DFT results

calcium magnesium bismuth arsenide (Ca2MgBiAs) (Cmc2_1, no. 36) was studied in PBEsol, where its transverse speed of sound in a polycrystal equals 2.385 km/s and its elastic Debye temperature equals 261.8 K.
Within r²SCAN, ordered Ga0.4Al0.6N (Imm2, no. 44) (pressure: 15 GPa) (remark: without LO-TO splitting) is found to have a highest zone-center phonon of 847 cm-1.
TiVGe2Si2 (C2, no. 5) was studied in MACE-MPA-0 (machine-learned potential), where its volume equals 14.3 Å³/atom.
Within r²SCAN, the Zr-V-Au compound Zr5VAu2 (P-4m2, no. 115) (remark: not the ground state) is found to have a volume of 20.1 Å³/atom.